When TiHfMg2N4 in P2/m, #10 is calculated with DFT (PBEsol), the bulk modulus is 202 GPa.